Computed values

Compound; Functional; Remark; max. local √⟨m_z²⟩ (DMFT) [μB]; DMFT long-time local moment along one axis in the paramagnetic state, maximum over sites [μB]
perovskite HoVO₃; r²SCAN+DMFT at 600 K, paramagnetic; 4f moments left out; 2.11; 1.91